{"compound": "ordered PbSe0.5Te0.5 (010)", "space_group": "Pmn21, #31", "system": "film 12.6 angstroms in thickness", "method": "DFT-LDA", "remark": "doubtful: the cell's symmetry or starting geometry may have kept it from a lower structure", "CBM depth below vacuum [eV]": 4.1}
{"compound": "ZrF4", "space_group": "P21/c", "system": "(001) surface, 15.3 Å film", "method": "sX-LDA", "CBM depth below vacuum [eV]": 5.2}
{"compound": "AuKSe (010)", "space_group": "Cmcm, #63", "system": "film 12.2 angstroms in thickness", "method": "WC", "CBM depth below vacuum [eV]": 2.4}
{"compound": "KCs2I3 (11-20)", "space_group": "P-3m1, #164", "system": "film 10.5 angstroms in thickness", "method": "hybrid DFT (HSE06)", "CBM depth below vacuum [eV]": 1.5}
{"compound": "In2SSe2", "system": "tellurium incorporated on the selenium sublattice (Te_Se) (site 1 of 2) in a sheet, 1-in-8 replacement", "method": "DFT (r2SCAN)", "CBM depth below vacuum [eV]": 4.5}
{"compound": "Al2MgSe4", "system": "two-dimensional structure", "method": "mBEEF", "CBM depth below vacuum [eV]": 3.4}
{"compound": "TiS3", "system": "neutral Ti-on-S antisite (3-fold site) in a sheet, 32-atom cell", "method": "HSE12s", "CBM depth below vacuum [eV]": 4.6}
{"compound": "Bi2CsF7 (100)", "space_group": "Cmmm, #65", "system": "film 14.5 angstroms in thickness", "method": "hybrid DFT (HSE06)", "CBM depth below vacuum [eV]": 2.5}
{"compound": "ZrICl", "space_group": "C2/m, #12", "system": "two-dimensional structure, thickness 1 layer", "method": "HISS", "CBM depth below vacuum [eV]": 3.4}
{"compound": "InCdAgS3 (010)", "space_group": "Cm, #8", "system": "film 8.1 angstroms in thickness", "method": "DFT (r2SCAN)", "CBM depth below vacuum [eV]": 4.3}
{"compound": "AuPS2", "system": "neutral sulfur on the phosphorus site (S_P) in a sheet, supercell of 32 atoms", "method": "N12-SX", "CBM depth below vacuum [eV]": 5.3}
{"compound": "AgLuTe2 (100)", "space_group": "P-421m, #113", "system": "film 10.3 angstroms in thickness", "method": "WC", "CBM depth below vacuum [eV]": 4.5}
{"compound": "pyrite-type SiN2 (001)", "system": "film 11.1 angstroms in thickness", "method": "TASK", "CBM depth below vacuum [eV]": 1.0}
{"compound": "PdCl2", "system": "two-dimensional structure", "method": "hybrid DFT (HSE06)", "CBM depth below vacuum [eV]": 5.1}
{"compound": "Cd3PbSe2Te2 (010)", "space_group": "Amm2, #38", "system": "film 15.1 angstroms in thickness", "method": "hybrid DFT (HSE06)", "CBM depth below vacuum [eV]": 3.5}
{"compound": "LiCl2", "space_group": "P-1", "system": "(100) surface, 10.5 Å film", "method": "SG4", "CBM depth below vacuum [eV]": 4.2}
{"compound": "NbBiO4 (001)", "space_group": "I41/a, #88", "system": "film 8.4 angstroms in thickness", "method": "vdW-DF3-opt2", "CBM depth below vacuum [eV]": 4.5}
{"compound": "HfSn2F8", "space_group": "C2/m, #12", "system": "two-dimensional structure, layer count 2", "method": "rVV10", "CBM depth below vacuum [eV]": 2.3}
{"compound": "ordered Cd0.25Zn0.75S0.5Te0.5 (11-20)", "space_group": "P3m1, #156", "system": "film 8.3 angstroms in thickness", "method": "DFT (r2SCAN)", "CBM depth below vacuum [eV]": 3.6}
{"compound": "ordered Rb0.5Li0.5Br (001)", "space_group": "Immm, #71", "system": "film 7.7 angstroms in thickness", "method": "r2SCAN+rVV10", "CBM depth below vacuum [eV]": 1.9}
{"compound": "Ac2SiBr2", "space_group": "P-3m1, #164", "system": "two-dimensional structure, thickness 1 layer", "method": "HISS", "CBM depth below vacuum [eV]": 4.0}
{"compound": "ScSeS", "space_group": "P-1", "system": "(100) surface, 11.2 Å film", "method": "r2SCAN+SOC", "remark": "doubtful: the k-mesh, or the interpolation on it, may be too coarse", "CBM depth below vacuum [eV]": 4.0}
{"compound": "AgCaSb (010)", "space_group": "Pnma, #62", "system": "film 4.6 angstroms in thickness", "method": "DFT (r2SCAN)", "CBM depth below vacuum [eV]": 3.3}
{"compound": "ordered Mg0.5Zn0.5O (100)", "space_group": "Pna21, #33", "system": "film 14.1 angstroms in thickness", "method": "hybrid DFT (HSE06)", "CBM depth below vacuum [eV]": 3.0}